First-principles data

crystal  case  method  remark  result
single O vacancy near where Al2O3 meets the In-terminated (001) face of InAs  3.2 Å into the amorphous Al2O3 from interface 2, the lower cation-terminated (001) face of InAs against Al2O3, at a site bonded to 3 Al  HISS  one site in one model; one charge is only metastable; includes a wider rearrangement of the stack; a nearby site is lower; a lower state of another sort isn't counted; a lower structure may be missing; the same calculation in HSE06 missed its lab check  Et − Ev (+2/+1), InAs 3.77 eV; Et − Ev (+2/0), InAs 2.40 eV
H interstitial near the interface between HfO2 and In-terminated InAs(001)  1.3 Å into the InAs from interface 1, the upper cation-terminated (001) face of InAs against HfO2, bonded to 1 O at charge +1, bonded to 1 O at charge -1  TASK  one site in one model; one charge is only metastable; the H stays a proton, with its electrons on the stack's own atoms; its depth differs with its charge; the same calculation in HSE06 missed its lab check  Et − Ev (+1/-1), InAs 0.96 eV; Et − Ev (0/-1), InAs -0.57 eV